DFT results

Formula & Space group & Case & Theory & Remark & Result \\
\hline
substitutional F at the O site in a-InGaZnO with In:Ga:Zn = 4:2:3 & - & in place of an O atom that was bonded to four In atoms at 2.09, 2.19, 2.24 and 2.28 Å & r²SCAN & a learned potential made the glass; not checked against measurements; one site in one model & ΔE_rxn of O vacancy filling (½F2 reference, charge +2 → +1, E_F = E_C, negative when favored) -4.22 eV \\
Si & Fd-3m & in uniaxial strain normal to (110), lateral lattice held & r²SCAN & - & volume change at 18% tensile strain 18.0 %; volume change at 21% tensile strain 21.0 %; volume change at 24% tensile strain 24.0 %; volume change at 27% tensile strain 27.0 %; volume change at 30% tensile strain 30.0 %; volume change at 33% tensile strain 33.0 % \\
4H-SiC & - & rhodium-on-silicon substitution, hexagonal Si site, spin moment 1 μB in charge state 0 and 2 μB in charge state -1 & HSE & - & offset ΔQ of the potential energy curve minima for charge states 0 and -1 0.75 amu^½ Å; maximum atomic displacement between charge states 0 and -1 0.08 Å \\
water-mediated Ge–F bond cleavage in aqueous [GeF4–F]⁻ & - & microsolvated by 3 additional waters, in pure water, associative channel & ωB97M-V/SMD//B3LYP-D4 & this method missed its lab check; in ωB97M-V/SMD it lies below a neighboring minimum, so is no barrier from that side & Gibbs free energy of the second transition state (H transfer) relative to the separated reactants at 25 °C -18.6 kJ mol⁻¹ \\
(10-10) face of beta-Si3N4, initially pristine, after chlorine adsorption to a coverage of 6.0 atoms per nm² & - & 1.32 nm² surface cell & r2SCAN+rVV10 & a rebuilt layer, which a real surface needn't reach; from a provisional projection & mean ICOHP in the starting surface of the nitrogen–silicon back bonds that remain intact, surface N subsequently bonded to 1 added Cl -10.63 eV; mean ICOHP of the intact N–Si back bonds after modification, for surface N bonded to 1 added Cl -8.05 eV \\
amorphous In-Ga-Zn oxide (In:Ga:Zn = 2:1:2) & - & Zn atom (bonded to 3 O; to 4 O without the defect; 2.68 Å from the defect) at interstitial H (charge -1; as a hydroxyl; nearest metals Ga at 2.5 Å, Ga at 2.6 Å, Zn at 2.7 Å, Zn at 2.7 Å and Zn at 3.0 Å) & HSE06 on r2SCAN geometries & such values missed their lab check; a learned potential made the glass; it may ionize in a larger cell; metals trap two of the electrons, and in HSE06 such forms are almost never as stable as charge +1; includes a lasting rearrangement of the glass & zinc-67 quadrupolar coupling C_Q -9.5 MHz \\
low-density amorphous InGaZnO4 (mass density 5.53 g/cm³) containing an F_i defect & - & site of a twofold-coordinated fluoride anion at charge -1, F–Zn distances of 1.95 and 2.08 Å, Fermi energy at the conduction band edge, with respect to ½F2 & DD-PBE0 & a learned potential made the glass; not checked against measurements; one site in one model & defect formation energy, q = -1 -3.63 eV \\
reaction Ru(dmbd)(CO)3* + O* → Ru(CH3C(CH)C(CH2)CH3)(CO)3* + OH* on Ru(0001) precovered with 7.5 O per nm² & - & 1.59 nm² cell, dmbd: 2,3-dimethylbutadiene & rev-vdW-DF2 & this method missed its lab check on clean surfaces' barriers; an adsorbed state may be short-lived & E_act vs. separately adsorbed reactants 1.39 eV \\
amorphous Al2O3 with 7.2 OH per nm² & - & reaction BuCCH → C6H9* + H* (by C-H scission; BuCCH = 1-hexyne), 1.11 nm² cell & ωB97M-V//r2SCAN+rVV10 & not checked against measurements; one patch of a glass that a learned potential made; the slab has a lower form & reaction energy from the separated reactants to the adsorbed products -0.26 eV \\
CH2CH2OH adsorbate on Ni(111) & - & - & optB88-vdW//rev-vdW-DF2 & the same calculation in rev-vdW-DF2 missed its lab check & formation energy referenced to gas-phase CH4, H2O and H2 1.61 eV \\
substrate-free ZrO2 film 6 cation layers thick, cut parallel to the (100) plane of the monoclinic P21/c crystal & - & H2O coverage of 4 per 28 Å² on each side & r2SCAN+rVV10 & not checked against measurements & relative energy ΔE taking the bulk m-phase (P21/c) and isolated H2O at 0 K as zero -274.6 meV per cation \\
single Mo adatom at a close-packed step on Mo(110) with Bi in every other edge site & - & - & r2SCAN+rVV10 & this method missed its lab check on metal adatoms; the slab's magnetism may be an artefact; the added element's arrangement is assumed; one such structure, met by chance & E_ads (free-atom reference) after it has entered or rearranged the surface -5.832 eV \\
fragmentation of adsorbed Si2H6 into adsorbed SiH3SiH2 and one hydrogen adatom on the Si-terminated (112) face of tetragonal MoSi2 with silicon predeposited at an areal density of 16.9 atoms/nm² & - & surface cell area 1.24 nm² & harmonic transition-state theory on optB88-vdW//rev-vdW-DF2 & the same calculation in rev-vdW-DF2 missed its lab check on clean surfaces' barriers; the layer has a lower arrangement that the search missed; the surface itself rearranges; counts from the reactant's rearranged layer & log10 of the reactive uptake coefficient per gas-surface collision at T = 300 °C -1.2 \\
Cu & Fm-3m & P trapped at a vacancy, P next to 12 Cu & PBEsol on rescaled r2SCAN geometries & not checked against measurements & vacancy trapping energy of interstitial phosphorus neglecting zero-point energy (positive when trapping is favorable) 3.67 eV; P–vacancy binding energy (relative to interstitial P, positive for attraction, with r2SCAN ZPE correction) 3.70 eV \\
gas-phase reaction AsBr3 + NH3 → AsBr2(NH2) + HBr & - & - & ωB97M(2)//PBE0-D3(BJ) & not checked against measurements; the saddle lies below the separated products; the barrier from the reactants' complex may be much higher & single-step enthalpy of the transition state relative to separated reactants at 298 K 38.1 kJ mol⁻¹ \\
gaseous TeS2⁺ & - & doublet, rearranged, cation of: tellurium disulfide & ωB97X-D3(BJ) & - & Hirshfeld charge q(Te) 0.71 e; Hirshfeld atomic charge of each S 0.14 e; Hirshfeld ρ_s(Te) 0.80; Hirshfeld spin population ρ_spin of each S 0.10 \\
Ge(110) with a monolayer of H (one on each outermost Ge atom) & - & etch step (*Ge)(*GeH)2GeH + MeOH(g) → (*Ge)(*GeH)2Ge(OCH3) + H2(g) (MeOH replacing H), 1.36 nm² surface cell & r2SCAN+rVV10 & its k-points omit Γ, so the gap may be too wide & computed E_gap (thin slab, incl. surface states, before reaction) 2.13 eV; computed band gap of the thin slab at the transition state, including surface states 2.03 eV; computed E_g (thin slab with surface states, after the step, any gaseous product desorbed) 2.14 eV \\
Mo(OH)⁻ + F dissociation channel of electron attachment to an isolated MoF(OH) molecule & - & - & PBE0-D3(BJ)//ωB97X-D3(BJ) & not checked against measurements & thermochemical reaction threshold ΔE(0 K) 4.76 eV \\
gallium-doped zinc blende Al0.67Sc0.33N, 16.7 at.% on the cation sublattice & - & zero stress, one Al24Sc16Ga8N48 special quasirandom structure (SQS) & r2SCAN+rVV10 & - & a lattice parameter 4.551 Å \\
second transition state in the aqueous cleavage of the Si-O bond of Si(OH)3-OCH3 (a cluster model of deposited SiO2) by F⁻ & - & 3 further explicit waters, etchant at 1 mol/L, associative path; at this point: Si-O breaks and 2 H transfers & ωB97M-V/SMD//B3LYP-D4 & - & Si-O WBO (bond to leaving group) 0.27; IAO-derived charge of the silicon center 1.92 e; leaving-oxygen IAO charge -0.63 e \\
interstitial H in amorphous In-Zn oxide (In:Zn = 1:1) & - & Fermi level at the conduction band minimum, against ½H2 & DD-PBE0 & a learned potential made the glass; not checked against measurements; some of its traps are shallow in r2SCAN, and may ionise in a larger cell & SD of E_form over sites (charge state -1) 0.55 eV; formation energy standard deviation across sites (charge -1, -1 state restricted to the hydride) 0.36 eV \\
ZrKS2 & #166 & geometry optimized at the r²SCAN level & PBEsol + Boltzmann transport with a constant mean free path & the same calculation in r2SCAN missed its lab check; the lattice has imaginary phonons at 295 K in one or more functionals; so anisotropic that a polycrystal's value can lie far from the mean & effective carrier density derived from the magnitude of the averaged Hall coefficient at 295 K 1.83 ×10²² cm⁻³; Hall mobility at 295 K normalized to a 1 nm mean free path 1.72 cm2/V·s \\
substrate-free HfO2 film 6 cation layers thick, cut parallel to the (010) plane of the monoclinic P21/c crystal & - & biaxial strain ε = +1.5%, bare surfaces & r2SCAN+rVV10 & this method missed its lab check & interlayer relaxation between cation layers 1 and 2 relative to the bulk (numbered from the surface, averaged over both faces) -8.2 %; interlayer relaxation between cation layers 2 and 3 relative to the bulk (numbered from the surface, averaged over both faces) 2.1 %; interlayer relaxation between cation layers 3 and 4 relative to the bulk (numbered from the surface, averaged over both faces) -0.8 % \\
a-WO3 with 4.1 OH/nm² (W native oxide model) & - & reaction O-H* + Ru(dmbd)(CO)3 → O-Ru(CO)3(dmbd·H)* (Ru(dmbd)(CO)3 = tricarbonyl(2,3-dimethylbutadiene)ruthenium), 1.46 nm² supercell & r2SCAN+rVV10 & not checked against measurements; one patch of a glass that a learned potential made & reaction energy from the separated reactants to the adsorbed products -0.98 eV \\
SiO2(101) (α-cristobalite, single SiOH: 4.9 nm⁻²) & - & C atom (in C4H11OSi; bonded to 3 H and Si; one of 2 alike) of the adsorbed product of the step O-H* + SiMe3(OEt) → O-SiMe2(OEt)* + CH4, coverage 0.61 × 10¹⁴ cm⁻² & r2SCAN+rVV10 & the product may have lower forms & d(C–H) 1.09 Å; d(C–Si) 1.84 Å; height above the topmost non-hydrogen atom of the adsorbate-free surface 2.3 Å \\
TiN (100), bare & - & (2,4-dimethylpentadienyl)(ethylcyclopentadienyl)ruthenium adsorbed on a full inhibitor layer of aniline (bound by aniline → C6H6N* + ½ H2; 4.5 per nm²), 1.78 nm² supercell & optB88-vdW//r2SCAN+rVV10 & not checked against measurements; its electronic state is in doubt & adsorption energy for molecular (undissociated) adsorption, negative if favourable -0.70 eV \\
C2H2 adspecies on the Si termination of Mo3Si(110) & - & - & optB88-vdW//rev-vdW-DF2 & the same calculation in rev-vdW-DF2 missed its lab check & binding energy to the surface (negative if bound) -2.20 eV; energy of formation from CH4(g) and H2(g) 2.23 eV \\
transition state of the gas-phase reaction Hf(CH3)2Cp2 + SiH(OSiH3)3 → HfH(CH3)Cp2 + Si(CH3)(OSiH3)3 & - & singlet path; second reactant: a molecular model of a hydride; surface modeled: silica & ωB97X-D3(BJ) & - & length of the developing silicon–carbon bond 2.48 Å; Mayer bond order (MBO) of the Si–C bond being formed 0.33 \\
the reactant complex of the gas-phase reaction MoO2Br2 + HOSiH2OSiH2OH → MoO2(OSiH2OSiH2OH)Br + HBr & - & singlet; second reactant: a molecular model of a pair of neighbouring silanols; surface modeled: silica & PW6B95-D3(BJ)//ωB97X-D3(BJ) & not checked against measurements & ΔH_298 with respect to the isolated reactants -69.5 kJ mol⁻¹ \\
the gas-phase reaction Li(NEtMe) → Li + NEtMe & - & - & CCSD(T)//PBE0-D3(BJ) & not checked against measurements & enthalpy of bond dissociation at 298 K 250.2 kJ mol⁻¹ \\
gaseous SbMe2(NHMe) & - & name: dimethyl(methylamido)antimony & ωB97X-D3(BJ) & - & shortest center-to-ligand Sb-C distance 2.135 Å; maximum Sb–C distance (central atom to ligand) 2.145 Å; d(Sb–N) 2.024 Å; C–Sb–C valence angle 94 deg; narrowest C–Sb–N angle 95 deg; max. bond angle C-Sb-N 99 deg \\
reaction ScBr2* + H* → ScBr* + HBr* on the Al/Sc-terminated Al3Sc(111) surface & - & - & rev-vdW-DF2 & this method missed its lab check; no saddle was found on the path & forward barrier on the proposed reaction coordinate, measured from the reactants adsorbed apart from each other 2.86 eV \\